Computed values

[PBEsol+DMFT] TiCrNiAl [#216], -1.2% axial strain in the [001] direction: maximum dynamically screened moment of a d shell in the paramagnetic state = 2.304 μB, max. d-shell μ_inst = 2.846 μB